Simulation summary

With r2SCAN meta-GGA, we obtain for Mg4VSbAs6 [Cm] a formation energy of -0.35 eV atom⁻¹. Calculations on TaLaCa2O6 [#148] (at 20 GPa) with optB88-vdW yield a volume of 12.9 A^3/atom. Calculations on SiHF3 [Cmc21] (at 4.5 GPa) with HSE06+D3 (remark: without LO-TO splitting) yield an ω_max(Γ) of 2456 cm^-1. With DFT (PBEsol), we obtain for TaTl3Se4 [#217] a volumetric mass density of 7.747 g/cc, an average nearest-neighbour interatomic distance of 2.694 Å, an a-axis length of 7.807 Å and an average distance from the Se site to the atoms in its nearest-neighbour shell of 2.397 Å.